DFT results

With r²SCAN, we obtain for MoIr2Co in I4/mmm a cell length a of 3.832 angstrom, a unit-cell parameter c of 7.498 angstrom, a calculated density of 16.27 g/cm3, an average nearest-neighbor distance ⟨dNN⟩ of 2.680 angstrom and a min. internuclear distance of 2.680 angstrom.
Calculations on C incorporated on the N sublattice (next to 1 Al, 1 In and 4 Sc) in Sc5In2AlN8 in C222, no. 21 (site fraction 1/16) with r²SCAN yield a cell length a of 6.385 angstrom, a lattice parameter b of 8.959 angstrom, a unit-cell parameter c of 6.397 angstrom, an avg. dopant–NN distance (6 neighbors) of 2.257 angstrom and a ΔV_atom/V_atom of 0.689 %.
With r²SCAN, we obtain for Mn incorporated on the Fe sublattice in D019 Fe3Ga (site fraction 1/18) (remark: doubtful: the cells may differ in a second way, such as a distortion that only some of them made, so their differences needn't come from the stated change) a cell length a of 5.168 angstrom, a unit-cell parameter c of 4.230 angstrom, an avg. dopant–NN distance (12 neighbors) of 2.611 angstrom and a ΔV_atom/V_atom of 1.104 %.
With r²SCAN, we obtain for P incorporated on the O sublattice in a sheet of GeO (site fraction 1/16) a cell length a of 2.980 angstrom, a lattice parameter b of 4.391 angstrom, a separation of the outermost nuclei along the surface normal of 2.831 angstrom, an avg. dopant–NN distance (3 neighbors) of 2.380 angstrom and a ΔA_atom/A_atom of 2.022 %.
Calculations on RbYTl2Cl6 in R3, no. 146 with r²SCAN yield a cell length a of 7.871 angstrom and a unit-cell parameter c of 19.43 angstrom.
Calculations on Rh incorporated on the Al sublattice in α-AgAlO2 (site fraction 1/13) with r²SCAN yield a cell length a of 2.893 angstrom, a unit-cell parameter c of 18.42 angstrom, an avg. dopant–NN distance (6 neighbors) of 2.032 angstrom and a ΔV_atom/V_atom of 1.115 %.
With r²SCAN, we obtain for Ge incorporated on the P sublattice (site 4 of 8) in InAl7P8 in Cm, no. 8 (site fraction 1/24) a cell length a of 6.759 angstrom, a lattice parameter b of 3.903 angstrom, a unit-cell parameter c of 25.80 angstrom, an avg. dopant–NN distance (4 neighbors) of 2.464 angstrom and a ΔV_atom/V_atom of 0.493 %.
With r²SCAN, we obtain for Nb incorporated on the Ta sublattice in a sheet of TaMoS2Te2 (site fraction 1/6) a cell length a of 3.466 angstrom, a lattice parameter b of 6.004 angstrom, a separation of the outermost nuclei along the surface normal of 3.344 angstrom, an avg. dopant–NN distance (3 neighbors) of 2.452 angstrom and a ΔA_atom/A_atom of 0.039 %.